When cubic AgGa$_{3}$Mg$_{8}$Li$_{4}$ (Pm$\bar{3}$m, No. 221) is calculated with DFT (PBE), the density is 3.007 g/cc, the average nearest-neighbour interatomic distance is 2.869 Å, the lattice constant a is 6.677 Å, the mean separation ⟨d⟩ between silver and its 8 closest neighbors is 2.846 Å and the mean separation ⟨d⟩ between gallium and its 8 closest neighbors is 2.907 Å.

We ran DFT (PBE) on cubic Zr$_{4}$H$_{7}$O (P$\bar{4}$3m, No. 215) and found that its density is 5.605 g/cc, its average nearest-neighbour interatomic distance is 2.104 Å, its lattice constant a is 4.862 Å, its mean separation ⟨d⟩ between hydrogen and its 4 closest neighbors is 2.105 Å and its mean separation ⟨d⟩ between oxygen and its 4 closest neighbors is 2.109 Å.

When hexagonal Al$_{4}$As$_{3}$P (P6$_{3}$mc, No. 186) is calculated with DFT (PBEsol), the density is 3.390 g/cc, the average nearest-neighbour interatomic distance is 2.405 Å, the lattice constant a is 7.942 Å, the c is 6.523 Å, the mean separation ⟨d⟩ between arsenic and its 4 closest neighbors is 2.455 Å and the mean separation ⟨d⟩ between phosphorus and its 4 closest neighbors is 2.381 Å.

We ran DFT (PBE) on monoclinic GaCs$_{2}$BSe$_{6}$ (P2$_{1}$, No. 4) and found that its density is 4.091 g/cc, its average nearest-neighbour interatomic distance is 2.511 Å, its lattice constant a is 6.694 Å, its lattice parameter b is 13.21 Å, its c is 7.866 Å and its cell angle beta (conventional cell) is 106.9 deg.

When Sn4AsP3 (Pm-3m) is calculated with DFT (PBEsol), the density is 6.186 g/cc, the average nearest-neighbour interatomic distance is 2.784 Å, the lattice constant a is 5.567 Å, the mean separation ⟨d⟩ between phosphorus and its 6 closest neighbors is 2.784 Å and the mean separation ⟨d⟩ between arsenic and its 6 closest neighbors is 2.784 Å.

When tetragonal Nb$_{5}$SbO$_{6}$ (I4/mmm, No. 139) is calculated with DFT (PBEsol), the density is 7.266 g/cc, the average nearest-neighbour interatomic distance is 2.080 Å, the lattice constant a is 6.174 Å, the c is 8.183 Å, the mean separation ⟨d⟩ between niobium and its 4 closest neighbors is 2.095 Å and the mean separation ⟨d⟩ between antimony and its 4 closest neighbors is 2.360 Å.

We ran DFT (PBE) on monoclinic PtNi$_{7}$GeSi$_{3}$ (Pm, No. 6) and found that its density is 8.899 g/cc, its average nearest-neighbour interatomic distance is 2.323 Å, its lattice constant a is 5.316 Å, its lattice parameter b is 3.763 Å, its c is 7.116 Å and its cell angle beta (conventional cell) is 90.52 deg.

When monoclinic Al$_{6}$P$_{3}$SbAs$_{2}$ (C2, No. 5) is calculated with DFT (PBE), the density is 3.151 g/cc, the average nearest-neighbour interatomic distance is 2.438 Å, the lattice constant a is 12.74 Å, the lattice parameter b is 5.691 Å, the c is 8.066 Å and the cell angle beta (conventional cell) is 108.5 deg.

When trigonal AgK$_{3}$Se$_{2}$O$_{8}$ (P$\bar{3}$m1, No. 164) is calculated with DFT (PBE), the density is 3.514 g/cc, the average nearest-neighbour interatomic distance is 1.958 Å, the lattice constant a is 6.000 Å, the c is 7.748 Å and the mean separation ⟨d⟩ between selenium and its 4 closest neighbors is 1.683 Å.

We ran DFT (PBEsol) on orthorhombic zirconium orthosilicate (Pmc2$_{1}$, No. 26) and found that its density is 2.960 g/cc, its average nearest-neighbour interatomic distance is 1.754 Å, its lattice constant a is 5.966 Å, its lattice parameter b is 8.256 Å, its c is 4.176 Å and its mean separation ⟨d⟩ between zirconium and its 4 closest neighbors is 2.022 Å. As measured, ZrSiO4 (zircon, I41/amd) has a density of 4.6 g/cm³ (pycnometry).

We ran r2SCAN meta-GGA on tetragonal ThYN$_{2}$ (P4/mmm, No. 123) and found that its density is 8.993 g/cc, its average nearest-neighbour interatomic distance is 2.511 Å, its mean separation ⟨d⟩ between thorium and its 6 closest neighbors is 2.526 Å and its mean separation ⟨d⟩ between yttrium and its 6 closest neighbors is 2.526 Å.

When trigonal Si$_{5}$GeC$_{6}$ (P31m, No. 157) is calculated with DFT (PBEsol), the density is 3.727 g/cc, the average nearest-neighbour interatomic distance is 1.890 Å, the lattice constant a is 5.368 Å, the c is 5.092 Å, the mean separation ⟨d⟩ between silicon and its 4 closest neighbors is 1.889 Å and the mean separation ⟨d⟩ between germanium and its 4 closest neighbors is 1.970 Å.

When rhombohedral GaAlLu$_{2}$O$_{6}$ (R3, No. 146) is calculated with DFT (PBEsol), the density is 8.542 g/cc, the average nearest-neighbour interatomic distance is 1.959 Å, the lattice constant a is 5.250 Å, the c is 13.26 Å, the mean separation ⟨d⟩ between aluminum and its 6 closest neighbors is 1.920 Å and the mean separation ⟨d⟩ between gallium and its 6 closest neighbors is 1.996 Å.

When monoclinic In$_{6}$Te$_{3}$Se$_{2}$S (Cm, No. 8) is calculated with PBE+D3(BJ), the density is 6.175 g/cc, the average nearest-neighbour interatomic distance is 2.732 Å, the lattice constant a is 11.97 Å, the lattice parameter b is 4.262 Å, the c is 14.15 Å and the cell angle beta (conventional cell) is 109.9 deg.

We ran PBE+D3(BJ) on monoclinic Bi$_{2}$Sb$_{2}$Se$_{3}$TeS$_{2}$ (Cm, No. 8) and found that its density is 6.625 g/cc, its average nearest-neighbour interatomic distance is 2.823 Å, its lattice constant a is 19.19 Å, its lattice parameter b is 4.080 Å, its c is 7.035 Å and its cell angle beta (conventional cell) is 97.04 deg.

When TaNbV2O10 (Pm) is calculated with DFT (PBE), the density is 3.943 g/cc, the average nearest-neighbour interatomic distance is 1.788 Å, the lattice constant a is 5.506 Å, the lattice parameter b is 3.453 Å, the c is 11.87 Å and the cell angle beta (conventional cell) is 90.05 deg.

We ran DFT (PBE) on trigonal TiHf$_{2}$Si$_{3}$C$_{6}$ (P31m, No. 157) and found that its density is 6.092 g/cc, its average nearest-neighbour interatomic distance is 1.946 Å, its lattice constant a is 5.770 Å, its c is 5.305 Å, its mean separation ⟨d⟩ between hafnium and its 4 closest neighbors is 2.132 Å and its mean separation ⟨d⟩ between titanium and its 4 closest neighbors is 2.007 Å.

We ran DFT (PBE) on cubic B$_{4}$Sb$_{3}$As (P$\bar{4}$3m, No. 215) and found that its density is 5.817 g/cc, its average nearest-neighbour interatomic distance is 2.191 Å, its lattice constant a is 5.168 Å, its mean separation ⟨d⟩ between arsenic and its 4 closest neighbors is 2.143 Å and its mean separation ⟨d⟩ between antimony and its 4 closest neighbors is 2.271 Å.

We ran r2SCAN meta-GGA on SrCaCd4Sb4 (C2/m) and found that its density is 5.911 g/cc, its average nearest-neighbour interatomic distance is 2.965 Å, its lattice constant a is 17.54 Å, its lattice parameter b is 4.720 Å, its c is 8.163 Å and its cell angle beta (conventional cell) is 117.7 deg.

When monoclinic MoNbTa$_{2}$C$_{3}$ (Pm, No. 6) is calculated with DFT (PBEsol), the density is 11.72 g/cc, the average nearest-neighbour interatomic distance is 2.150 Å, the lattice constant a is 5.358 Å, the lattice parameter b is 3.097 Å, the c is 10.18 Å and the cell angle beta (conventional cell) is 100.2 deg.

When cubic In$_{4}$As$_{3}$N (P$\bar{4}$3m, No. 215) is calculated with DFT (PBE), the density is 5.650 g/cc, the average nearest-neighbour interatomic distance is 2.424 Å, the lattice constant a is 5.898 Å, the mean separation ⟨d⟩ between nitrogen and its 4 closest neighbors is 2.285 Å and the mean separation ⟨d⟩ between arsenic and its 4 closest neighbors is 2.656 Å.

We ran DFT (PBEsol) on HfGeO4 (Fmmm) and found that its density is 3.377 g/cc, its average nearest-neighbour interatomic distance is 1.797 Å, its lattice constant a is 5.863 Å, its lattice parameter b is 14.07 Å, its c is 15.03 Å and its mean separation ⟨d⟩ between germanium and its 4 closest neighbors is 1.738 Å.

We ran DFT (PBEsol) on triclinic ZnCd$_{2}$MgTeSe$_{3}$ (P1, No. 1) and found that its density is 5.123 g/cc, its average nearest-neighbour interatomic distance is 2.533 Å, its lattice constant a is 6.041 Å, its lattice parameter b is 6.045 Å, its c is 7.370 Å and its mean separation ⟨d⟩ between tellurium and its 4 closest neighbors is 2.731 Å.

When tetragonal PbCsBr$_{2}$Cl (P4/mmm, No. 123) is calculated with DFT (PBE), the density is 4.298 g/cc, the average nearest-neighbour interatomic distance is 3.175 Å, the lattice constant a is 6.019 Å, the c is 5.710 Å, the mean separation ⟨d⟩ between bromine and its 2 closest neighbors is 3.009 Å and the mean separation ⟨d⟩ between chlorine and its 2 closest neighbors is 2.855 Å.

We ran DFT (PBE) on rhombohedral Sc$_{2}$BaB$_{2}$O$_{7}$ (R32, No. 155) and found that its density is 2.762 g/cc, its average nearest-neighbour interatomic distance is 1.630 Å, its lattice constant a is 5.295 Å, its c is 26.81 Å and its mean separation ⟨d⟩ between scandium and its 4 closest neighbors is 1.987 Å.

When rhombohedral bismuth manganese trioxide (R3c, No. 161) is calculated with DFT (PBEsol), the density is 8.645 g/cc, the average nearest-neighbour interatomic distance is 2.045 Å, the lattice constant a is 5.522 Å, the c is 13.61 Å and the mean separation ⟨d⟩ between manganese and its 6 closest neighbors is 1.996 Å. Experimentally, BiMnO3 (perovskite) has a density of 8.43 g/cm³ (from unit-cell volume).

When orthorhombic In$_{2}$SiGeO$_{7}$ (Imma, No. 74) is calculated with DFT (PBE), the density is 6.417 g/cc, the average nearest-neighbour interatomic distance is 1.912 Å, the lattice constant a is 6.750 Å, the lattice parameter b is 6.967 Å, the c is 9.738 Å and the mean separation ⟨d⟩ between germanium and its 6 closest neighbors is 1.920 Å.

When tetragonal Be$_{2}$SiGeAs$_{4}$ (I$\bar{4}$, No. 82) is calculated with DFT (PBE), the density is 4.379 g/cc, the average nearest-neighbour interatomic distance is 2.305 Å, the lattice constant a is 5.409 Å, the c is 10.85 Å, the mean separation ⟨d⟩ between germanium and its 4 closest neighbors is 2.463 Å and the mean separation ⟨d⟩ between silicon and its 4 closest neighbors is 2.393 Å.

When orthorhombic CdCa$_{4}$O$_{5}$ (Immm, No. 71) is calculated with DFT (PBEsol), the density is 4.350 g/cc, the average nearest-neighbour interatomic distance is 2.367 Å, the lattice constant a is 3.374 Å, the lattice parameter b is 4.764 Å, the c is 16.75 Å and the mean separation ⟨d⟩ between calcium and its 6 closest neighbors is 2.377 Å.

We ran DFT (PBE) on rhombohedral InAlSc$_{2}$O$_{6}$ (R3, No. 146) and found that its density is 4.764 g/cc, its average nearest-neighbour interatomic distance is 1.998 Å, its lattice constant a is 5.286 Å, its c is 14.16 Å, its mean separation ⟨d⟩ between indium and its 6 closest neighbors is 2.222 Å and its mean separation ⟨d⟩ between aluminum and its 6 closest neighbors is 1.965 Å.

We ran r2SCAN meta-GGA on tetragonal AgTeSe$_{2}$ (I4/mmm, No. 139) and found that its density is 6.959 g/cc, its average nearest-neighbour interatomic distance is 2.862 Å, its lattice constant a is 5.724 Å, its c is 5.731 Å, its mean separation ⟨d⟩ between tellurium and its 6 closest neighbors is 2.863 Å and its mean separation ⟨d⟩ between selenium and its 6 closest neighbors is 2.863 Å.

We ran DFT (PBEsol) on orthorhombic AuAg$_{4}$Eu (Cmmm, No. 65) and found that its density is 10.66 g/cc, its average nearest-neighbour interatomic distance is 2.839 Å, its lattice constant a is 5.495 Å, its lattice parameter b is 9.652 Å, its c is 4.584 Å and its mean separation ⟨d⟩ between gold and its 6 closest neighbors is 2.786 Å.